Calculated properties

With SevenNet-l3i5 (machine-learned potential), we obtain for BeZn₃SeTe₃ (No. 8) (remark: without LO-TO splitting) a top zone-centre optical mode of 413 1/cm.

Calculations on Ta₃Mo₄Cr (No. 123) with SevenNet-0 (machine-learned potential) (remark: without LO-TO splitting) yield a top zone-centre optical mode of 178 1/cm.

Calculations on CsMgInAs₂ (No. 12) with PET-MAD-S 1.6 (machine-learned potential) (remark: without LO-TO splitting) yield a top zone-centre optical mode of 293 1/cm.

With MACE-MPA-0 (machine-learned potential), we obtain for Mg₂IrSi₂ (No. 127) (remark: without LO-TO splitting) a top zone-centre optical mode of 395 1/cm.

Calculations on Ba₆Pt₂Au (No. 162) with PET-MAD-S 1.6 (machine-learned potential) (remark: without LO-TO splitting) yield a top zone-centre optical mode of 106 1/cm.

With SevenNet-l3i5 (machine-learned potential), we obtain for Co₂PdNi₄ (No. 160) (remark: without LO-TO splitting) a top zone-centre optical mode of 364 1/cm.

Calculations on Zr4CuSe4S4 (F-43m) with PBEsol (remark: without LO-TO splitting) yield a top zone-centre optical mode of 367 1/cm.

Calculations on Ag₃Ga₂ (No. 148) with PBEsol (remark: without LO-TO splitting) yield a top zone-centre optical mode of 228 1/cm.

Calculations on YTi₂Ru₃ (No. 123) with MACE-MPA-0 (machine-learned potential) (remark: without LO-TO splitting) yield a top zone-centre optical mode of 291 1/cm.

With MEAM (force field), we obtain for MnFe5Co2 (Cmm2) (remark: without LO-TO splitting) a top zone-centre optical mode of 289 1/cm.

With PBEsol, we obtain for Hf₂CrB₆ (No. 191) (remark: without LO-TO splitting) a top zone-centre optical mode of 932 1/cm.

With PET-OMAD-S (machine-learned potential), we obtain for BaMgAuGa₂ (No. 44) (remark: without LO-TO splitting) a top zone-centre optical mode of 228 1/cm.